First-principles data

Task: estimate the r²SCAN result for monoclinic Sn₅Te₆ in C2/m (temperature: 300) (remark: without scattering by electrons; metallic, and in good metals electrons carry most of the heat; the lattice part leaves out scattering by electrons, so may be too high).
Answer: lattice thermal conductivity in its best direction at 300 K by the Boltzmann equation in r2SCAN 1.43 W/(m K), mean lattice thermal conductivity with one isotope of each element at 300 K by the Boltzmann equation in r2SCAN 1.13 W/(m K), lattice thermal conductivity along a at 300 K by the Boltzmann equation in r2SCAN 1.20 W/(m K), lattice thermal conductivity along b at 300 K by the Boltzmann equation in r2SCAN 1.02 W/(m K) and lattice thermal conductivity along c at 300 K by the Boltzmann equation in r2SCAN 1.31 W/(m K)

Q: What does Boltzmann equation in r2SCAN give for orthorhombic Cu₂MgSiSe₂S₂ in Pmn2₁ (temperature: 300)?
A: The mean lattice thermal conductivity at 300 K by the Boltzmann equation in r2SCAN is 3.92 W/(m K), the lattice thermal conductivity in its worst direction at 300 K by the Boltzmann equation in r2SCAN is 3.17 W/(m K), the ratio of the best direction's lattice thermal conductivity to the worst's at 300 K by the Boltzmann equation in r2SCAN is 1.46, the mean width of the phonons, as a share of their frequency, at 300 K by the Boltzmann equation in r2SCAN is 2.69 % and the share of the lattice thermal conductivity that is tunnelling between modes at 300 K by the Boltzmann equation in r2SCAN is 4.04 %.